First-principles data

Task: estimate the HSE06 ΔSCF on r2SCAN geometries result for a Ga atom (neighbours O at 1.79, 1.89 and 1.90 Å; H at 1.62 Å; nearest metal Zn at 3.10 Å; 1.62 Å from the defect) at an O vacancy holding two H (charge 0; as two H on metals; the missing O was bonded to 1 Ga and 3 Zn; nearest metals Ga at 1.9 Å, Zn at 2.0 Å, Zn at 2.0 Å, Zn at 2.3 Å and Ga at 3.4 Å) in a-InGaZnO (In:Ga:Zn = 1:3:6) (remark: not checked against measurements; a learned potential made the glass).
Answer: gallium 2p core-level binding energy minus its mean value in the film without defects 0.14 eV

Task: estimate the LAK ΔSCF on r2SCAN geometries result for a Ga atom (neighbours O at 1.82, 1.83, 1.83 and 1.86 Å; nearest metal Zn at 3.08 Å) in low-density amorphous structure of InGaZnO$_{4}$ at 5.53 grams per cubic centimetre (non-defective cell, melt-quench realization 3) (remark: not checked against measurements; a learned potential made the glass).
Answer: gallium 2p core-level binding energy minus its mean value in the film without defects -0.34 eV

Task: estimate the LAK ΔSCF on r2SCAN geometries result for a Ga atom (neighbours O at 1.87, 1.93, 2.02, 2.03, 2.05 and 2.24 Å; nearest metal In at 2.83 Å) in a-InGaZnO (In:Ga:Zn = 2:1:1) (non-defective cell, melt-quench realization 1) (remark: not checked against measurements; a learned potential made the glass).
Answer: gallium 2p core-level binding energy minus its mean value in the film without defects -0.12 eV

Q: What does LAK ΔSCF on r2SCAN geometries give for a Ga atom (neighbours O at 1.82, 1.87 and 1.89 Å; H at 1.58 Å; nearest metal Zn at 3.20 Å; 1.58 Å from the defect) at an O vacancy holding one H (charge -1; as H on metal; the missing O was bonded to 1 In, 1 Ga and 2 Zn; nearest metals In at 1.4 Å, In at 2.1 Å, In at 2.1 Å, Zn at 3.0 Å and Ga at 3.4 Å) in a-InGaZnO (In:Ga:Zn = 4:2:3) (remark: not checked against measurements; a learned potential made the glass; metals trap two of the electrons, and in HSE06 such forms are almost never as stable as charge +1; without the cell's charged background, about 0.2 eV higher per unit of positive charge)?
A: The gallium 2p core-level binding energy minus its mean value in the film without defects is 0.22 eV.

Task: estimate the r2SCAN ΔSCF on HSE06 geometries result for a Ga atom (bonded to 4 As at 2.49 to 2.83 Å; 2.5 Å from the defect's centre; 2.5 Å into the In0.5Ga0.5As from the interface) at an As dangling bond (backed by one As, one Ga and one In) (charge -1; 1.0 Å into the In0.5Ga0.5As from the interface) in a stack of overlayer of Al$_{2}$O$_{3}$ on (001)-oriented In$_{0.5}$Ga$_{0.5}$As terminated by arsenic atoms (remark: atoms' shifts narrowly missed their lab check; one small model of the interface; the alloy is an ordered stand-in).
Answer: shift in the gallium 2p core-electron binding energy from its mean inside the pristine In$_{0.5}$Ga$_{0.5}$As -0.19 eV

Q: What does HSE06 ΔSCF on r2SCAN geometries give for the point defect S$_{\mathrm{O}}$ in monoclinic gallium oxide (charge +2, on the O site with 3 Ga at 1.84 to 1.94 Å, atom: Ga with 3 O at 1.80 to 1.84 Å and 1 S at 2.25 Å, 2.2 Å from the defect) (remark: such values missed their lab check, which had only other elements)?
A: The Ga 2p core-level shift relative to the same site in the perfect crystal is 0.93 eV and the ΔE$_{B}$(Ga 2p) relative to the perfect-crystal Ga site average is 0.98 eV.

Task: estimate the PBEsol ΔSCF on HSE06 geometries result for a Ga atom (bonded to 4 O at 1.81 to 1.90 Å; 2.5 Å from the defect's centre; 3.3 Å into the amorphous In3GaZn2O8 from the interface) at an O vacancy (charge +2; 2.8 Å into the amorphous In3GaZn2O8 from the interface) in a stack of amorphous Al$_{2}$O$_{3}$ on an amorphous In$_{3}$GaZn$_{2}$O$_{8}$ substrate (remark: atoms' shifts narrowly missed their lab check; one small model of the interface; includes a wider rearrangement of the stack; atoms move off their sites).
Answer: ΔE$_{B}$(Ga 2p) referenced to the average line position inside the a-In$_{3}$GaZn$_{2}$O$_{8}$ layer without the defect 0.26 eV, initial-state component of the Ga 2p binding-energy shift, referenced to the average peak position inside the pristine a-In$_{3}$GaZn$_{2}$O$_{8}$ 0.32 eV and Ga 2p binding energy shift arising from final-state effects, relative to the average line inside the amorphous In$_{3}$GaZn$_{2}$O$_{8}$ in the absence of the defect -0.06 eV

Q: What does PBEsol ΔSCF on r2SCAN geometries give for the point defect Cu$_{\mathrm{i}}$ in wurtzite gallium nitride (charge +1, atom: Ga with 4 N at 1.90 to 2.05 Å and 1 Cu at 2.37 Å, 2.4 Å from the defect) (remark: such values missed their lab check, which had only other elements)?
A: The Ga 2p XPS chemical shift relative to the defect-free host is 0.64 eV.

Q: What does HSE06 ΔSCF on r2SCAN geometries give for a Ga atom (neighbours O at 1.87, 1.92, 1.94, 1.95 and 2.02 Å; nearest metal Zn at 2.99 Å; 2.47 Å from the defect) at interstitial H (charge +1; as a hydroxyl; nearest metals Ga at 2.5 Å, Zn at 2.5 Å, Zn at 2.6 Å, Zn at 2.7 Å and In at 2.8 Å) in a-InGaZnO (In:Ga:Zn = 1:1:4) (remark: not checked against measurements; a learned potential made the glass; without the cell's charged background, about 0.2 eV higher per unit of positive charge)?
A: The gallium 2p core-level binding energy minus its mean value in the film without defects is 0.23 eV.

Task: estimate the r2SCAN ΔSCF result for a Ga atom (neighbours O at 1.81, 1.82, 1.83 and 1.93 Å; nearest metal Ga at 3.05 Å; 2.53 Å from the defect) at interstitial H (charge +1; as a hydroxyl; nearest metals Ga at 2.5 Å, In at 2.7 Å, Ga at 2.9 Å, Ga at 3.2 Å and In at 3.2 Å) in amorphous In-Ga oxide (In:Ga = 3:1) (remark: not checked against measurements; a learned potential made the glass; without the cell's charged background, about 0.2 eV higher per unit of positive charge).
Answer: gallium 2p core-level binding energy minus its mean value in the film without defects 0.22 eV

Q: What does r2SCAN ΔSCF give for a Ga atom (with a share of the trapped electrons; neighbours O at 1.86, 1.91 and 1.91 Å; nearest metal Ga at 2.57 Å; 1.65 Å from the defect) at an O vacancy (charge 0; the missing O was bonded to 2 Ga and 1 Zn; nearest metals Ga at 1.4 Å, Ga at 1.7 Å, Zn at 2.0 Å, Zn at 3.0 Å and In at 3.2 Å) in amorphous In-Ga-Zn oxide (In:Ga:Zn = 2:1:2) (remark: not checked against measurements; a learned potential made the glass)?
A: The gallium 2p core-level binding energy minus its mean value in the film without defects is -0.35 eV.

Task: estimate the HSE06 ΔSCF on r2SCAN geometries result for a Ga atom (neighbours O at 1.81, 1.88 and 1.96 Å; H at 1.57 Å; nearest metal Zn at 2.79 Å; 1.57 Å from the defect) at an O vacancy holding two H (charge 0; as two H on metals; the missing O was bonded to 1 In, 1 Ga and 2 Zn; nearest metals In at 1.9 Å, Zn at 2.4 Å, Zn at 2.4 Å, Ga at 2.7 Å and Zn at 3.4 Å) in a-InGaZnO (In:Ga:Zn = 1:1:2) (remark: not checked against measurements; a learned potential made the glass; includes a lasting rearrangement of the glass).
Answer: gallium 2p core-level binding energy minus its mean value in the film without defects 0.04 eV

Q: What does HSE06 ΔSCF on r2SCAN geometries give for a Ga atom (with a share of the trapped electrons; neighbours O at 1.86, 1.90 and 1.93 Å; nearest metal Ga at 2.80 Å; 1.54 Å from the defect) at an O vacancy (charge 0; the missing O was bonded to 2 Ga and 2 Zn; nearest metals Ga at 1.5 Å, Ga at 1.7 Å, Zn at 2.5 Å, Zn at 2.6 Å and Ga at 3.3 Å) in a-Ga-Zn-O (cation ratio Ga:Zn = 5:1) (remark: not checked against measurements; a learned potential made the glass)?
A: The gallium 2p core-level binding energy minus its mean value in the film without defects is 0.02 eV.

Q: What does HSE06 ΔSCF on r2SCAN geometries give for a Ga atom (with a share of the trapped electrons; neighbours O at 1.88, 1.90 and 1.95 Å; nearest metal Ga at 2.40 Å; 2.98 Å from the defect) at an O vacancy holding one H (charge -1; as H on metal; the missing O was bonded to 3 Ga; nearest metals Ga at 1.9 Å, Ga at 1.9 Å, Ga at 2.3 Å, Zn at 3.2 Å and Ga at 3.3 Å) in a-Ga-Zn-O (cation ratio Ga:Zn = 2:1) (remark: not checked against measurements; a learned potential made the glass; metals trap two of the electrons, and in HSE06 such forms are almost never as stable as charge +1; without the cell's charged background, about 0.2 eV higher per unit of positive charge)?
A: The gallium 2p core-level binding energy minus its mean value in the film without defects is -0.61 eV.

Q: What does r2SCAN ΔSCF give for a Ga atom (neighbours O at 1.77, 1.78 and 1.82 Å; nearest metal Ga at 3.20 Å; 2.11 Å from the defect) at an O vacancy (charge +2; the missing O was bonded to 2 In and 1 Ga; nearest metals Ga at 2.1 Å, In at 2.4 Å, In at 2.7 Å, Ga at 3.0 Å and Ga at 3.4 Å) in amorphous In-Ga oxide (In:Ga = 1:2) (remark: not checked against measurements; a learned potential made the glass; without the cell's charged background, about 0.2 eV higher per unit of positive charge)?
A: The gallium 2p core-level binding energy minus its mean value in the film without defects is 1.08 eV.

Q: What does HSE06 ΔSCF on r2SCAN geometries give for a Ga atom (neighbours O at 1.82, 1.82 and 1.82 Å; H at 1.66 Å; nearest metal Zn at 3.10 Å; 1.66 Å from the defect) at an O vacancy holding two H (charge 0; as two H on metals; the missing O was bonded to 2 In and 1 Ga; nearest metals Ga at 1.8 Å, In at 2.1 Å, Zn at 3.0 Å, In at 3.2 Å and Zn at 3.4 Å) in amorphous In-Ga-Zn oxide (In:Ga:Zn = 5:1:6) (remark: not checked against measurements; a learned potential made the glass; includes a lasting rearrangement of the glass)?
A: The gallium 2p core-level binding energy minus its mean value in the film without defects is 0.29 eV.